formula & space group & system & functional & remark & result \\
\hline
single Pb atom on Se-deficient freestanding monolayer GaSe, one Se atom removed from the top surface & - & - & r²SCAN+rVV10 & not checked against measurements; from below, a trap on the path costs more to leave; assumes that the spin changes freely & permeation barrier through the sheet from the upper side, relative to the adsorption site where the atom lands 2.75 eV; E$_{b}$(bottom→top) through the sheet, referenced to the landing site 1.29 eV \\
Ga1 N1 & - & Mn dopant on a Ga site next to a Sc dopant on a Ga site, charge -1, spin 5/2, about Cs symmetry, nucleus: Sc with 4 N at 2.02 to 2.07 Å, part of the defect, 3.2 Å from the atom with the most spin & DD-PBE0 on HSE06 geometries & - & spin density integrated over the atom's Voronoi cell 0.024 electrons \\
Si$_{2}$N$_{2}$O (amorphous, surface groups per nm²: 1.7 NH$_{2}$, 3.4 OH, 3.4 NH) & - & etch step (*O)2Si(OH)2 + H2O(g) + H2O(g) → (*O)Si(OH)3 + *OH + H2O(g) (H2O breaking the Si-O back bond, with a second H2O as the proton's relay; once the site has reacted with 1 H2O), reacting Si initially has O nearest neighbors at 1.61, 1.62, 1.64 and 1.65 Å and loses its bond to the one at 1.65 Å, 1.18 nm² cell & r²SCAN+rVV10 & its edge-sharing tetrahedra may be unusually reactive; one patch of a glass that a learned potential made; one site of one small amorphous model; the reference surface relaxed to a lower form; the surface is metastable, as it has a lower form & length of the newly formed Si–O bond in the product 1.65 Å; length of the newly formed O–H bond in the product 0.97 Å \\
the reaction HCN* → CH* + N* on Si-terminated tetragonal WSi2(112) precovered with 12.1 N per nm² & - & 1.24 nm² cell & harmonic transition-state theory on rev-vdW-DF2 & this method missed its lab check on clean surfaces' barriers; the surface itself rearranges; the layer rearranges into a higher form than its reference, and a lower one may exist; the layer has a lower arrangement that the search missed; the barrier may be too high, as the path starts above the reactants' lowest state; the saddle has no imaginary mode on a rigid slab; counts from the reactant's rearranged layer; the top may be too high, as its layer is in a higher form than the reactant's; may include a further rebuilding of the surface; a lower path, on which other bonds change too, may exist; the barrier may be too low, as DFT didn't follow the whole path & log10 of the site-normalized backward rate constant in s⁻¹ at unit coverages, 300 °C -6.5 \\
amorphous In-Zn-O with In:Zn = 2:1 & - & O atom (bonded to 2 In and 2 Zn at 1.98 to 2.19 Å), melt-quench model no. 8, without defects & r2SCAN meta-GGA & such values missed their lab check; a learned potential made the glass & oxygen-17 quadrupolar coupling C_Q -2.30 MHz; quadrupolar asymmetry 0.38 \\
Cl–Ge(100)(2×1) with one Ge–Cl bond per dimer atom & - & surface Ge atom (bonded to 3 Ge, and to N of the adsorbate; 1.8 Å below the adsorbate-free surface's top heavy atom) beside reacted Hf(NMe2)4 (turned into C8H24ClHfN4 (with Cl from the slab, on Ge)), at a coverage of 0.78/nm² & r²SCAN ΔSCF on r²SCAN+rVV10 geometries & its lab check passed, but had no case like this; a 3p hole stands in for the 3d one; other products may be lower & Ge 3d5/2 CLS in the initial-state approximation, relative to the substrate peak 0.28 eV \\
amorphous Ga-Zn-O with Ga:Zn = 2:1 & - & O atom (bonded to 1 Ga and 2 Zn; 3.74 Å from the defect) at an O vacancy (charge 0; the missing O was bonded to 2 Ga and 1 Zn; nearest metals Ga at 1.5 Å, Ga at 1.6 Å, Zn at 1.6 Å, Zn at 3.7 Å and Ga at 3.8 Å) & r2SCAN meta-GGA & not checked against measurements; a learned potential made the glass; with the core hole its sign may differ & initial-state O 1s core-level shift (CLS) from the mean O binding energy in the defect-free film -0.22 eV; initial-state contribution to the O 1s binding energy shift, referenced to the same atom with no defect present 0.02 eV \\
one strontium atom on an unsupported 1T-phase ZrS$_{2}$ monolayer with one sulfur vacancy on the upper side & - & - & rev-vdW-DF2 on r²SCAN+rVV10 geometries & the same calculation in r2SCAN+rVV10 missed its lab check & E$_{ads}$ at the most favorable site, referenced to the isolated atom, positive for binding 3.45 eV; E$_{TS}$ (through-sheet penetration, free atom = 0) 0.04 eV; energy of the lowest-energy site referenced to the adatom on the pristine sheet 0.34 eV; transition-state energy for passing through the sheet, relative to an adatom on the pristine sheet 3.83 eV \\
amorphous indium zinc oxide (In:Zn = 1:1 in atomic ratio) with interstitial hydrogen & - & site-averaged & DD-PBE0 + transition-state theory with r²SCAN prefactors & a learned potential made the glass; not checked against measurements; leaves out hops that are too fast for the theory, which lowers the mean & log10 proton-transfer rate constant (s⁻¹) at 400 °C, O–H···O → O···H–O, lowest-barrier hop, q = +1 8.1 \\
amorphous Ni$_{60}$Nb$_{40}$ with one Ni atom replaced by Be & - & site-averaged & PBEsol on r²SCAN geometries & the same calculation in r2SCAN missed its lab check; a learned potential made the glass; some hops differ from the host atom's; only 2 sites gave a value; sites were chosen for an easy hop of the host's atom & ΔQ relative to Ni self-diffusion (ΔE$_{m}$ − E$_{b}$, vacancy mechanism, E$_{b}$ > 0 for attraction) 0.01 eV \\
bare TiN(100) surface & - & ordered monolayer of C6H6O (R-OH → RO* + ½ H2, R = phenyl), areal density 3.74 nm⁻², 1-molecule supercell & rev-vdW-DF2 & - & average number of molecule–surface bonds 1 per molecule; molecule–substrate bond length d(O–Ti) 1.88 Å \\
rutile SnO$_{2}$ & #136 & Fe dopant on a Sn site, total magnetization (μB): 3 for q = +1, 4 for q = 0 & HSE06 hybrid DFT & a lower electronic state was found; such barriers missed their lab check, and real ones can be far lower & E$_{b}$ (Marcus), electron capture, q = +1 0.62 eV; classical hole-capture energy barrier from the crossing of the configuration-coordinate curves, initial charge 0 0.01 eV; Marcus activation energy for hole capture by the defect in charge state 0 0.02 eV \\
the reaction Al(hfac)Cl* → Al(hfac)* + Cl* on Al/Cu-terminated θ-CuAl2(101) & - & hfac: hexafluoroacetylacetonate & r²SCAN+rVV10//rev-vdW-DF2 & the same calculation in rev-vdW-DF2 missed its lab check & E$_{a}$ from the adsorbed reactant 0.52 eV \\
cubic Y$_{2}$O$_{3}$ & #206 & Hf dopant on an Y site next to a Hf dopant on an Y site, charge -1, spin 1/2, on the Y site with 6 O at a mean 2.28 Å and the Y site with 6 O at a mean 2.28 Å, about C1 symmetry, nucleus: Hf with 6 O at 2.01 to 2.20 Å, part of the defect, 3.45 Å from the atom with the most spin & HSE06 hybrid DFT & hardly checked against measurements for such a metal; the isotropic part lacks core polarization & A$_{iso}$(¹⁷⁷Hf) 2.98 MHz; ¹⁷⁷Hf dipolar HFC A$_{dip}$ (A∥ = A$_{iso}$ + 2A_dip) 0.14 MHz \\
amorphous SiO$_{2}$ with free surface OH in reconstructed form, with HF added at 5.5 per nm² & - & recoil ejection of HF from the surface, non-covalently held HF, kicked as one body along the outward surface normal, F depth 2.78 Å from the topmost atom, 1.45 nm² cell, 0 K & HSE06 on r²SCAN geometries & not checked against measurements; a learned potential made the glass & frozen-fragment dissociation energy for loss of neutral HF 0.56 eV \\
Rh(cod)Cp adsorbed on Rh(211) precovered with 11.2 H per nm² & - & 1.78 nm² cell, cod: 1,5-cyclooctadiene & rev-vdW-DF2 & - & shortest Rh_ads–Rh_surf distance 2.66 Å; closest C(ads)–Rh(surf) contact 2.18 Å; maximum Rh–C bond distance in the adsorbate 2.20 Å; longest C–C bond in the adsorbed species 1.55 Å \\